Computed values

Crystal	Space group	Method	Result
In5AlP6	P-4m2	PBEsol	transverse speed of sound in a polycrystal 2.766 km/s; elastic Debye temperature 316.5 K
Ba₂NaKBr₆	R3, rhombohedral	r2SCAN	static dielectric constant 6
Al₅P₂Sb₂As	P1, triclinic	PET-MAD-S 1.6 (machine-learned potential)	volume 24 Å³/atom
Zr2Nb2CoIrSi4	C222	r2SCAN	lowest optical phonon at the zone centre (negative if imaginary) 59.35 cm⁻¹